Calculated properties

CCSD(T)//PBE0-D3(BJ) run on the gas-phase reaction Si(NHEt)(NMe2)3 → SiH(NMe2)3 + HN=CHMe (remark: not checked against measurements) finished: ΔH(298 K) of reaction = 156.1 kJ mol⁻¹
CCSD(T)//PBE0-D3(BJ) run on gas-phase reaction ZnCl(NEt2) → ZnHCl + EtN=CHMe (remark: not checked against measurements) finished: ΔH(298 K) of reaction = 96.3 kJ mol⁻¹
r²SCAN-D4//ωB97X-D3(BJ) run on Al(C2H5)3 + BH3 → AlH(C2H5)2 + BH2CH2CH3 (gas-phase ligand exchange) (remark: not checked against measurements) finished: molar reaction enthalpy Δ_rH at T = 298 K = -23.0 kJ mol⁻¹
ωB97M-V//PBE0-D3(BJ) run on gas-phase reaction S(OtBu)2 → S(OH)(OtBu) + Me2C=CH2 (remark: not checked against measurements) finished: ΔH(298 K) of reaction = 76.8 kJ mol⁻¹, Gibbs energy change on reaction at 298 K and 1 bar = 19 kJ mol⁻¹, Gibbs energy change on reaction at 500 K and 1 bar = -22 kJ mol⁻¹, Gibbs energy change on reaction at 700 K and 1 bar = -63 kJ mol⁻¹
PBE0-D3(BJ)//ωB97X-D3(BJ) run on gas-phase silylation reaction SiH2Cl2 + SiHCl3 → SiH2ClSiCl3 + HCl (remark: not checked against measurements) finished: molar reaction enthalpy Δ_rH at T = 298 K = 86.1 kJ mol⁻¹
ωB97M-V//PBE0-D3(BJ) run on gas-phase reaction TiH4 + NH3 → TiH3(NH2) + H2 (remark: not checked against measurements) finished: ΔH(298 K) of reaction = -126.6 kJ mol⁻¹, Gibbs energy change on reaction at 298 K and 1 bar = -129 kJ mol⁻¹, Gibbs energy change on reaction at 500 K and 1 bar = -130 kJ mol⁻¹, Gibbs energy change on reaction at 700 K and 1 bar = -133 kJ mol⁻¹
ωB97M-V//ωB97X-D3(BJ) run on gas-phase reaction SiCl(CH3)3 + SiF(OSiH3)3 → SiF(CH3)3 + SiCl(OSiH3)3, second reactant: a molecular model of a fluoride; surface modeled: silica (remark: not checked against measurements) finished: molar reaction enthalpy Δ_rH at T = 298 K = 11.5 kJ mol⁻¹, reaction Gibbs energy Δ_rG at 100 °C and 1 bar = 4.7 kJ mol⁻¹, reaction Gibbs energy Δ_rG at 200 °C and 1 bar = 3.4 kJ mol⁻¹, reaction Gibbs energy Δ_rG at 300 °C and 1 bar = 2.3 kJ mol⁻¹, reaction Gibbs energy Δ_rG at 400 °C and 1 bar = 1.2 kJ mol⁻¹
PW6B95-D3(BJ)//ωB97X-D3(BJ) run on gas-phase reaction Zr(N(CH3)2)4 + SiH3NHSiH3 → Zr(N(SiH3)2)(N(CH3)2)3 + HN(CH3)2, second reactant: a molecular model of an imide bridge; surface modeled: silicon nitride (remark: not checked against measurements) finished: molar reaction enthalpy Δ_rH at T = 298 K = -37.9 kJ mol⁻¹